Cu overlayer formed on Rh(100) at T = 300 K and F = 0.01 ML s⁻¹ | DFT (PBE) | adatom diffusion barrier on a flat terrace: 0.592 eV | step-descent barrier: 0.484 eV